{"formula": "trigonal ScCrTeO6", "sg": "P-31c", "xc": "r2SCAN+U shifted to the HSE06 gap", "refractive index at long wavelengths": 2.01, "electronic permittivity": 4.04, "refractive index at 589 nm": 2.05, "birefringence at long wavelengths": 0.096, "birefringence at 589 nm": 0.104, "Abbe number": 36}
{"formula": "rhombohedral Na8PbO6", "sg": "R-3", "xc": "r2SCAN shifted to the HSE06 gap", "refractive index at long wavelengths": 1.83, "electronic permittivity": 3.36, "refractive index at 589 nm": 1.94, "birefringence at long wavelengths": 0.006, "birefringence at 589 nm": 0.017, "onset of direct absorption at 1 per μm [eV]": 2.77}
{"formula": "triclinic Rb2Al2O(AsO4)2", "sg": "P-1", "xc": "r2SCAN shifted to the HSE06 gap", "refractive index at long wavelengths": 1.58, "electronic permittivity": 2.49, "refractive index at 589 nm": 1.59, "birefringence at long wavelengths": 0.030, "birefringence at 589 nm": 0.031, "Abbe number": 61}
{"formula": "tetragonal K6(SeO5)(SeO4)", "sg": "P4_12_12", "xc": "r2SCAN shifted to the HSE06 gap", "refractive index at long wavelengths": 1.63, "electronic permittivity": 2.65, "refractive index at 589 nm": 1.64, "birefringence at long wavelengths": 0.009, "birefringence at 589 nm": 0.010, "Abbe number": 49}
{"formula": "monoclinic HfS2I2", "sg": "C2/m", "xc": "r2SCAN+rVV10 shifted to the HSE06 gap", "refractive index at long wavelengths": 2.36, "electronic permittivity": 5.57, "refractive index at 589 nm": 2.54, "birefringence at long wavelengths": 0.136, "birefringence at 589 nm": 0.204, "onset of direct absorption at 1 per μm [eV]": 2.50}
{"formula": "cubic ordered Mg0.75Zn0.25S", "sg": "P-43m", "xc": "r2SCAN shifted to the HSE06 gap", "refractive index at long wavelengths": 2.04, "electronic permittivity": 4.16, "refractive index at 589 nm": 2.10, "Abbe number": 23, "onset of direct absorption at 1 per μm [eV]": 4.12, "theoretical onset above band gap [eV]": 0.02}
{"formula": "tetragonal ADA (NH6AsO4)", "xc": "r2SCAN shifted to the HSE06 gap", "refractive index at long wavelengths": 1.58, "electronic permittivity": 2.49, "refractive index at 589 nm": 1.59, "birefringence at long wavelengths": 0.018, "birefringence at 589 nm": 0.018, "Abbe number": 61, "experimental value": "refractive index 1.522 (at 589.3 nm, along c)"}
{"formula": "monoclinic ZnIn2Te2S2", "sg": "C2", "xc": "r2SCAN+rVV10 shifted to the HSE06 gap", "refractive index at long wavelengths": 2.69, "electronic permittivity": 7.22, "refractive index at 589 nm": 3.09, "birefringence at long wavelengths": 0.186, "birefringence at 589 nm": 0.220, "onset of direct absorption at 1 per μm [eV]": 1.88}
{"formula": "tetragonal CsAuCl3 perovskite", "xc": "r2SCAN+rVV10 shifted to the HSE06 gap", "refractive index at long wavelengths": 2.93, "electronic permittivity": 8.58, "birefringence at long wavelengths": 1.365, "birefringence at 589 nm": 0.314, "onset of direct absorption at 1 per μm [eV]": 1.03, "theoretical onset above band gap [eV]": 0.04}
{"formula": "orthorhombic TmLuS2Br2", "sg": "Pmm2", "xc": "r2SCAN+rVV10 shifted to the HSE06 gap", "refractive index at long wavelengths": 2.13, "electronic permittivity": 4.52, "refractive index at 589 nm": 2.21, "birefringence at long wavelengths": 0.112, "birefringence at 589 nm": 0.146, "Abbe number": 20}
{"formula": "monoclinic GdLu3S6", "sg": "P2_1/m", "xc": "r2SCAN shifted to the HSE06 gap", "refractive index at long wavelengths": 2.54, "electronic permittivity": 6.45, "refractive index at 589 nm": 2.72, "birefringence at long wavelengths": 0.025, "birefringence at 589 nm": 0.037, "onset of direct absorption at 1 per μm [eV]": 2.51}
{"formula": "monoclinic SrGaF5", "sg": "C2/c", "xc": "r2SCAN shifted to the HSE06 gap", "refractive index at long wavelengths": 1.41, "electronic permittivity": 1.98, "refractive index at 589 nm": 1.41, "birefringence at long wavelengths": 0.002, "birefringence at 589 nm": 0.002, "Abbe number": 100}
{"formula": "RbTlY2S4", "sg": "P-6m2", "xc": "r2SCAN shifted to the HSE06 gap+SOC", "refractive index at long wavelengths": 2.35, "electronic permittivity": 5.54, "refractive index at 589 nm": 2.49, "birefringence at long wavelengths": 0.014, "birefringence at 589 nm": 0.018, "onset of direct absorption at 1 per μm [eV]": 3.63}
{"formula": "2H-WTe2", "sg": "P63/mmc", "xc": "r2SCAN+rVV10 shifted to the HSE06 gap", "refractive index at long wavelengths": 3.77, "electronic permittivity": 14.2, "refractive index at 589 nm": 4.49, "birefringence at long wavelengths": 0.746, "birefringence at 589 nm": 1.033, "onset of direct absorption at 1 per μm [eV]": 1.36}
{"formula": "K3V2MoO8", "sg": "P-3m1", "xc": "r2SCAN+U shifted to the HSE06 gap", "refractive index at long wavelengths": 2.11, "electronic permittivity": 4.47, "refractive index at 589 nm": 2.37, "birefringence at long wavelengths": 0.014, "birefringence at 589 nm": 0.124, "onset of direct absorption at 1 per μm [eV]": 2.37}
{"formula": "TlSr2MnO5", "sg": "P4/mmm", "xc": "r2SCAN+U shifted to the HSE06 gap", "refractive index at long wavelengths": 2.32, "electronic permittivity": 5.37, "refractive index at 589 nm": 2.52, "birefringence at long wavelengths": 0.257, "birefringence at 589 nm": 0.404, "onset of direct absorption at 1 per μm [eV]": 2.99}
{"formula": "monoclinic Ce2P3N7", "sg": "C2/c", "xc": "r2SCAN shifted to the HSE06 gap", "refractive index at long wavelengths": 2.14, "electronic permittivity": 4.59, "refractive index at 589 nm": 2.19, "birefringence at long wavelengths": 0.113, "birefringence at 589 nm": 0.139, "Abbe number": 26}
{"formula": "Rb5TaS4F2", "sg": "Amm2", "xc": "r2SCAN+rVV10 shifted to the HSE06 gap", "refractive index at long wavelengths": 1.79, "electronic permittivity": 3.21, "refractive index at 589 nm": 1.85, "birefringence at long wavelengths": 0.015, "birefringence at 589 nm": 0.016, "Abbe number": 17}
{"formula": "CsMgPO4·6H2O", "sg": "P63mc", "xc": "r2SCAN+rVV10 shifted to the HSE06 gap", "refractive index at long wavelengths": 1.51, "electronic permittivity": 2.28, "refractive index at 589 nm": 1.52, "birefringence at long wavelengths": 0.010, "birefringence at 589 nm": 0.010, "Abbe number": 82}
{"formula": "BiInO3", "sg": "R-3", "xc": "r2SCAN shifted to the HSE06 gap", "refractive index at long wavelengths": 2.31, "electronic permittivity": 5.35, "refractive index at 589 nm": 2.42, "birefringence at long wavelengths": 0.030, "birefringence at 589 nm": 0.019, "Abbe number": 15}
{"formula": "Fr2KMoF6", "sg": "Fm-3m", "xc": "r2SCAN+U shifted to the HSE06 gap", "refractive index at long wavelengths": 1.60, "electronic permittivity": 2.56, "refractive index at 589 nm": 1.61, "Abbe number": 64, "onset of direct absorption at 1 per μm [eV]": 7.27, "theoretical onset above band gap [eV]": 3.24}
{"formula": "rhombohedral KBa3BiO6", "sg": "R-3c", "xc": "r2SCAN shifted to the HSE06 gap", "refractive index at long wavelengths": 1.97, "electronic permittivity": 3.86, "refractive index at 589 nm": 2.03, "birefringence at long wavelengths": 0.014, "birefringence at 589 nm": 0.019, "Abbe number": 21}
{"formula": "Li8Nb2O9", "sg": "P-1", "xc": "r2SCAN shifted to the HSE06 gap", "refractive index at long wavelengths": 1.93, "electronic permittivity": 3.71, "refractive index at 589 nm": 1.97, "birefringence at long wavelengths": 0.030, "birefringence at 589 nm": 0.035, "Abbe number": 32}
{"formula": "monoclinic TlTiVF6", "sg": "C2/c", "xc": "r2SCAN+U shifted to the HSE06 gap", "refractive index at long wavelengths": 1.57, "electronic permittivity": 2.45, "refractive index at 589 nm": 1.59, "birefringence at long wavelengths": 0.020, "birefringence at 589 nm": 0.037, "Abbe number": 19}
{"formula": "orthorhombic Rb2MnCrS4", "sg": "Fddd", "xc": "r2SCAN+rVV10 shifted to the HSE06 gap", "refractive index at long wavelengths": 2.15, "electronic permittivity": 4.64, "refractive index at 589 nm": 2.38, "birefringence at long wavelengths": 0.245, "birefringence at 589 nm": 0.399, "onset of direct absorption at 1 per μm [eV]": 2.34}
{"formula": "Cs2CuAs", "sg": "Cmcm", "xc": "r2SCAN+rVV10 shifted to the HSE06 gap", "refractive index at long wavelengths": 2.53, "electronic permittivity": 6.40, "refractive index at 589 nm": 3.10, "birefringence at long wavelengths": 0.278, "birefringence at 589 nm": 0.735, "onset of direct absorption at 1 per μm [eV]": 1.91}
{"formula": "monoclinic C10H8AgN3O2", "sg": "P2/c", "xc": "r2SCAN+rVV10 shifted to the HSE06 gap", "refractive index at long wavelengths": 1.85, "electronic permittivity": 3.42, "refractive index at 589 nm": 1.91, "birefringence at long wavelengths": 0.276, "birefringence at 589 nm": 0.318, "onset of direct absorption at 1 per μm [eV]": 3.25}
{"formula": "rhombohedral Sr3Ni2O6", "sg": "R-3c", "xc": "r2SCAN+U shifted to the HSE06 gap", "refractive index at long wavelengths": 2.18, "electronic permittivity": 4.74, "refractive index at 589 nm": 2.31, "birefringence at long wavelengths": 0.100, "birefringence at 589 nm": 0.126, "Abbe number": 9.4}
{"formula": "tetragonal KBi4F13", "sg": "I-4", "xc": "r2SCAN shifted to the HSE06 gap", "refractive index at long wavelengths": 1.75, "electronic permittivity": 3.06, "refractive index at 589 nm": 1.77, "birefringence at long wavelengths": 0.002, "birefringence at 589 nm": 0.003, "Abbe number": 45}
{"formula": "orthorhombic Y3MnO6", "sg": "Cmc2_1", "xc": "r2SCAN+U shifted to the HSE06 gap", "refractive index at long wavelengths": 2.02, "electronic permittivity": 4.06, "refractive index at 589 nm": 2.07, "birefringence at long wavelengths": 0.129, "birefringence at 589 nm": 0.139, "Abbe number": 19}
{"formula": "tetragonal NaReO2F4", "sg": "P-42_1m", "xc": "r2SCAN+rVV10 shifted to the HSE06 gap", "refractive index at long wavelengths": 1.72, "electronic permittivity": 2.94, "refractive index at 589 nm": 1.75, "birefringence at long wavelengths": 0.021, "birefringence at 589 nm": 0.025, "Abbe number": 31}
{"formula": "monoclinic RbScGeS3", "sg": "P2_1/m", "xc": "r2SCAN+rVV10 shifted to the HSE06 gap", "refractive index at long wavelengths": 2.56, "electronic permittivity": 6.53, "refractive index at 589 nm": 2.96, "birefringence at long wavelengths": 0.476, "birefringence at 589 nm": 0.969, "onset of direct absorption at 1 per μm [eV]": 1.87}